Computed values

Task: estimate the binary-encounter-Bethe (BEB) theory on G0W0 levels//ωB97X-D3(BJ) result for gaseous MoMeF5 (name: pentafluoro(methyl)molybdenum) (remark: not checked against measurements).
Answer: total EI cross section (15 eV) 0.229 Å², total EI cross section (20 eV) 2.22 Å², total EI cross section (30 eV) 6.24 Å², total EI cross section (50 eV) 10.4 Å², total EI cross section (70 eV) 12.2 Å² and total EI cross section (100 eV) 12.9 Å²

Q: What does binary-encounter-Bethe (BEB) theory on G0W0 levels//ωB97X-D3(BJ) give for gaseous SnCl(OH)3 (name: chlorotrihydroxotin) (remark: not checked against measurements)?
A: The total EI cross section (15 eV) is 1.11 Å², the total EI cross section (20 eV) is 3.71 Å², the total EI cross section (30 eV) is 7.62 Å², the total EI cross section (50 eV) is 11.2 Å², the total EI cross section (70 eV) is 12.2 Å² and the total EI cross section (100 eV) is 12.2 Å².

Task: estimate the binary-encounter-Bethe (BEB) theory on G0W0 levels//ωB97X-D3(BJ) result for gaseous SnF4(AsH3) (name: (arsine)tetrafluorotin) (remark: not checked against measurements).
Answer: total EI cross section (15 eV) 0.311 Å², total EI cross section (20 eV) 2.65 Å², total EI cross section (30 eV) 6.62 Å², total EI cross section (50 eV) 10.5 Å², total EI cross section (70 eV) 11.8 Å² and total EI cross section (100 eV) 12.1 Å²

Task: estimate the binary-encounter-Bethe (BEB) theory on G0W0 levels//ωB97X-D3(BJ) result for gaseous SeF5 (name: selenium pentafluoride) (remark: not checked against measurements).
Answer: total EI cross section (15 eV) 0.0592 Å², total EI cross section (20 eV) 0.973 Å², total EI cross section (30 eV) 3.65 Å², total EI cross section (50 eV) 6.73 Å², total EI cross section (70 eV) 8.11 Å² and total EI cross section (100 eV) 8.79 Å²

Q: What does binary-encounter-Bethe (BEB) theory on G0W0 levels//ωB97X-D3(BJ) give for gaseous SiCl4 (name: silicon tetrachloride) (remark: not checked against measurements)?
A: The total EI cross section (15 eV) is 1.51 Å², the total EI cross section (20 eV) is 5.39 Å², the total EI cross section (30 eV) is 10.7 Å², the total EI cross section (50 eV) is 14.9 Å², the total EI cross section (70 eV) is 15.6 Å² and the total EI cross section (100 eV) is 14.9 Å².

Task: estimate the binary-encounter-Bethe (BEB) theory on G0W0 levels//ωB97X-D3(BJ) result for gaseous NbF5(PH3) (name: pentafluoro(phosphine)niobium) (remark: not checked against measurements).
Answer: total EI cross section (15 eV) 0.309 Å², total EI cross section (20 eV) 2.73 Å², total EI cross section (30 eV) 7.14 Å², total EI cross section (50 eV) 11.6 Å², total EI cross section (70 eV) 13.3 Å² and total EI cross section (100 eV) 13.9 Å²

Task: estimate the binary-encounter-Bethe (BEB) theory on G0W0 levels//ωB97X-D3(BJ) result for gaseous IrF4 (name: iridium tetrafluoride) (remark: not checked against measurements).
Answer: total EI cross section (15 eV) 0.226 Å², total EI cross section (20 eV) 1.62 Å², total EI cross section (30 eV) 4.60 Å², total EI cross section (50 eV) 7.69 Å², total EI cross section (70 eV) 8.96 Å² and total EI cross section (100 eV) 9.55 Å²

Q: What does binary-encounter-Bethe (BEB) theory on G0W0 levels//ωB97X-D3(BJ) give for gaseous RuF6 (name: ruthenium hexafluoride) (remark: not checked against measurements)?
A: The total EI cross section (15 eV) is 0.0416 Å², the total EI cross section (20 eV) is 1.39 Å², the total EI cross section (30 eV) is 4.88 Å², the total EI cross section (50 eV) is 8.73 Å², the total EI cross section (70 eV) is 10.4 Å² and the total EI cross section (100 eV) is 11.3 Å².